First-principles data

| Crystal | Symmetry | System | Functional | Remark | Isotropic hyperfine coupling constant of ¹⁷⁷Hf [MHz] | ¹⁷⁷Hf anisotropic hyperfine parameter b (A∥ = a + 2b) [MHz] |
|---|---|---|---|---|---|---|
| HfO2 | Pca21 | Si on Hf's site next to Si on Hf's site, charge +1, spin 1/2, about C1 symmetry, nucleus: Hf with 7 O at 2.04 to 2.32 Å, 2.32 Å from the atom with the most spin | HSE06 hybrid DFT | a lower, rearranged state exists; the electron may be partly the host's own; the isotropic part lacks core polarization | -10.6 | -0.51 |